crystal & symmetry & system & functional & remark & electron effective mass m* [m0] & expt. \\
\hline
ilmenite-type SnMgO$_3$ & R$\bar{3}$, rhombohedral & - & LDA & - & 0.30 & - \\
BiCuSeCl$_2$ & Cmcm, orthorhombic & with the lattice vectors of CuBiSCl$_2$ & r2SCAN+D3(BJ) & - & 0.42 & - \\
LiO & P$\bar{6}$2m, hexagonal & - & PBE & - & 0.80 & - \\
ZrPbO$_3$ & Pnma, orthorhombic & under uniaxial strain of +2% in the [010] direction & PBEsol & - & 0.41 & - \\
W$_2$ZnMgO$_8$ & P2, monoclinic & (001) biaxial strain, ε$_∥$ = +2%, ε$_⊥$ = 0 & PBEsol & - & 1.52 & - \\
SnZrSi$_2$O$_8$ & Immm, orthorhombic & -3% equibiaxial strain in (001) & PBEsol & - & 0.45 & - \\
Mo$_2$ZrO$_8$ & - & nanosheet, biaxial strain ε$_∥$ = +1% & LDA & - & 0.61 & - \\
AlGa$_2$As$_3$ & P3m1, trigonal & with the lattice vectors of Ga$_2$AlP$_3$ & PBEsol & - & 0.31 & - \\
NaH$_2$PO$_3$Te & Cm, monoclinic & - & r2SCAN & - & 0.66 & - \\
In3TeSeS & Cm & at 1.5 GPa & PBE+D3(BJ) & - & 0.09 & - \\
ScNbO4 & Cmmm & +1.2% biaxial strain in the (010) plane & PBE & - & 0.87 & - \\
TiZrPb$_2$O$_6$ & Pmm2, orthorhombic & - & PBEsol & doubtful & 1.01 & - \\
AlB$_7$As$_8$ & Pmm2, orthorhombic & - & rev-vdW-DF2 & - & 0.32 & - \\
InAlB2N4 & Pm & +3% biaxial strain in the (010) plane, other dimensions held & r2SCAN & - & 0.30 & - \\
Mo$_2$ReNbSe$_8$ & Imm2, orthorhombic & - & GFN1-xTB (tight binding) & doubtful: it relaxed to a cell whose proportions differ from the given one's by over 8% & 1.98 & - \\
Al$_3$GaP$_2$As$_2$ & Pm, monoclinic & - & LDA & - & 0.17 & - \\
GaAlN2 & C2 & - & rSCAN & - & 0.26 & - \\
Cd$_3$Mg$_2$STe$_4$ & Cm, monoclinic & under uniaxial strain of -1.6% in the [010] direction & LDA & - & 0.10 & - \\
Al$_4$CdO$_7$ & C2/c, monoclinic & under uniaxial strain of +2.4% in the [100] direction & WC & - & 0.40 & - \\
ZrHfSe$_4$ & - & nanosheet & rSCAN & doubtful & 0.32 & - \\
In$_2$O$_3$ & P3$_1$21, trigonal & -1% equibiaxial strain in (11$\bar{2}$0) & PBEsol & - & 0.13 & unstrained In2O3 (Ia-3): electron mass 0.3 m_e (crystalline) \\
Mo$_2$W$_2$Se$_7$Te & P3m1, trigonal & -1.5% equibiaxial strain in (0001) & PBE+D3(BJ) & - & 0.47 & - \\
SnSSe & - & sheet, -1.2% uniaxial strain along a shortest lattice vector & r2SCAN & - & 0.34 & - \\
K$_2$Na$_3$F$_5$ & R$\bar{3}$m, rhombohedral & - & revPBE+D3(BJ) & - & 0.56 & - \\
AlInSb$_2$ & R3m, rhombohedral & -0.75% equibiaxial strain in (0001) & SCAN & - & 0.04 & - \\
Al$_2$MgS$_2$Se$_2$ & I4$_1$md, tetragonal & - & PBE & - & 0.36 & - \\
wurtzite MgO & P6$_3$mc, hexagonal & with the lattice vectors of ZnO & TPSS & - & 0.35 & - \\
γ-GaSe & R3m & - & r2SCAN+D3(BJ) & - & 0.14 & GaSe (phase not stated): electron mass 1.6 m_e (along c) \\
Al$_4$As$_3$Sb & R3m, rhombohedral & under an applied pressure of 8 GPa & r2SCAN & - & 0.31 & - \\
AlGaSb$_2$ & P$\bar{4}$m2, tetragonal & - & PBE & - & 0.12 & - \\
ZnSiO3 & Cm & +2% biaxial strain in the (001) plane, other dimensions held & PBEsol & - & 0.29 & - \\
Hf$_2$PbSrO$_6$ & I$\bar{4}$2m, tetragonal & - & PBEsol & doubtful & 0.45 & - \\